Calculated properties

1. intermetallic Pt3Pd2Cu in P-3m1, no. 164: PBEsol resistivity at 300 K 9.7 μΩ cm
2. ordered AuAlSe0.5S1.5 in Cm, no. 8: WC (remark: doubtful: it includes the strain energy of another functional's geometry) formation energy -0.57 eV per atom
3. HfMoS3Te in P3m1, no. 156, under biaxial strain of +0.8% in the (0001) plane: r²SCAN+rVV10 strain normal to the (0001) plane -0.346 %
4. Cs4AuHCl2 in P2/m, no. 10, uniaxially strained by +0.5% along [010]: DD-RSH-CAM computed band gap 4.92 eV